Calculated properties

InSiPS (#160) | r2SCAN+rVV10 | computed least direct gap 1.84 eV
(NO)(PF6) (P1) | HSE06 hybrid DFT | computed least direct gap 4.91 eV